{"formula": "YScCu2", "sg": "Fm-3m", "xc": "DFT-r2SCAN", "remark": "doubtful: it includes the strain energy of another functional's geometry", "ΔH_mix relative to YCu (Pm-3m) and ScCu (Pm-3m) [meV atom⁻¹]": 22.64}
{"formula": "lithium nitrate (LiNO3)", "sg": "R-3c", "case": "(0001)-plane biaxial strain: +0.8%", "xc": "PBE+D4", "E_strained − E_unstrained [meV atom⁻¹]": 0.454, "avg. in-plane stress (+ = tension) [GPa]": 0.905}
{"formula": "antifluorite Li2Se", "sg": "Fm-3m", "case": "at 6 GPa", "xc": "r2SCAN+D4", "me* [m_e]": 0.35}
{"formula": "ordered Sc0.75Ga0.25N", "sg": "I4/mmm", "xc": "PET-OMAD-S (machine-learned potential)", "average volume per atom [A^3/atom]": 10.8}
{"formula": "ordered Sc0.5In0.5N", "sg": "R3m", "xc": "DFT-PBEsol", "ΔEf [eV atom⁻¹]": -0.87}
{"formula": "fluorite-type NbH2", "sg": "Fm-3m", "case": "-1.2% uniaxial strain along [001]", "xc": "DFT-PBEsol", "lowest zone-center optical phonon frequency (negative if imaginary) [cm⁻¹]": 1118, "basal-plane resistivity due to electron-phonon scattering at 300 K [micro-ohm cm]": 11.00, "c-axis resistivity due to electron-phonon scattering at 300 K [micro-ohm cm]": 12.08, "total EPC strength λ": 0.398, "electronic MFP λe (T = 300 K) [nm]": 7.563}
{"formula": "ZrHfC", "sg": "R3m", "xc": "DFT-r2SCAN", "room-temperature resistivity [micro-ohm cm]": 30.0}
{"formula": "WC-type NbN", "sg": "P-6m2", "case": "at 4.5 GPa", "xc": "DFT-PBE", "calculated band-gap energy [eV]": 0.00, "experiment": "NbN (phase not stated) at ambient pressure: band gap = 0 eV (a metal, no gap)"}
{"formula": "zinc-blende GaSb", "sg": "F-43m", "case": "+1% biaxial strain in the (001) plane", "xc": "DFT-PBE", "average volume per atom [A^3/atom]": 30.6}
{"formula": "cubic SrF2", "sg": "Fm-3m", "xc": "GW (G0W0 from PBE)", "calculated band-gap energy [eV]": 10.18}
{"formula": "Hf2Pd", "sg": "I4/mmm", "case": "+1% biaxial strain in the (001) plane", "xc": "DFT-r2SCAN", "electronic density of states near the Fermi level (within about 0.2 eV) [states/eV per atom]": 0.567, "⟨vF⟩ [10⁵ m/s]": 5.085, "free-carrier plasma energy averaged over all directions [eV]": 4.740, "intraband plasma frequency ωp (E ∥ ab) [eV]": 4.843, "Drude plasma energy ħω_p along the c axis [eV]": 4.527, "orientation-averaged ρλ product [10⁻¹⁶ Ω m²]": 12.33}
{"formula": "TiTa3Al2C2", "sg": "P3m1", "case": "keeping the TiW3Al2C2 lattice", "xc": "BLYP", "electronic density of states near the Fermi level (within about 0.2 eV) [states/eV per atom]": 0.322}